First-principles data

With r2SCAN meta-GGA, we obtain for TaRu (Cmmm, no. 65) a R(450 nm) of 54 %, a R(550 nm) of 53 %, a R(633 nm) of 54 % and a R(650 nm) of 54 %. With r2SCAN meta-GGA, we obtain for YSc2In (I-4m2, no. 119) a R(450 nm) of 47 %, a R(550 nm) of 53 %, a R(633 nm) of 57 % and a R(650 nm) of 57 %. Calculations on BaMnRuAs2 (I-4m2, no. 119) with r2SCAN meta-GGA yield a R(450 nm) of 39 %, a R(550 nm) of 39 %, a R(633 nm) of 42 % and a R(650 nm) of 43 %. Calculations on Ba2RhPd3Sb4 (P-4m2) with r2SCAN meta-GGA yield a R(450 nm) of 33 %, a R(550 nm) of 41 %, a R(633 nm) of 51 % and a R(650 nm) of 51 %.